According to r2SCAN with HSE06 band edges, N_Se in Cu2In2SeS3 (space group C2) has an acceptor ionization energy (0/-) of 0.05 eV and an E_CBM - E(0/-) of 1.04 eV.
At the r2SCAN+rVV10 with HSE06 band edges level, Ge_Se in alpha-germanium(II) selenide (space group Pnma) (remark: further charges may be stable) shows an E(0/2-) - E_VBM of 0.54 eV and an E_CBM - E(0/2-) of 0.82 eV.
According to r2SCAN with HSE06 band edges, Mg_Cu in AgCuAl2O4 (space group P-6m2) has an E(+/0) - E_VBM of 2.22 eV and a donor ionization energy (+/0) of 0.12 eV.
According to DFT-HSE06, Tb_Cd in CdInPS (space group R3m) (remark: 4f levels left out) has an E(+/0) - E_VBM of 1.56 eV and a donor ionization energy (+/0) of 0.01 eV.
At the r2SCAN with HSE06 band edges level, S on N's site in CuPN2 (space group I-42d) shows an E(+/-) - E_VBM of 2.48 eV and an E_CBM - E(+/-) of 0.80 eV.
According to DFT-HSE06, Zn_Sc in discandium trisulfide (space group Fddd) (site 16g at 0.12 0.12 0.04) has an E(+/-) - E_VBM of 0.48 eV and an E_CBM - E(+/-) of 1.51 eV.
At the DFT-HSE06 level, Cd_S in CdBeS2 (space group I-42d) shows an E(-/2-) - E_VBM of 3.44 eV and an E_CBM - E(-/2-) of 0.08 eV.
According to DD-RSH-CAM, N on Se's site in CsCdAsSe3 (space group P21/c) (site 4e at 0.34 0.65 0.63) has an E(+/0) - E_VBM of 0.76 eV, a donor ionization energy (+/0) of 2.72 eV, an acceptor ionization energy (0/-) of 1.86 eV and an E_CBM - E(0/-) of 1.62 eV.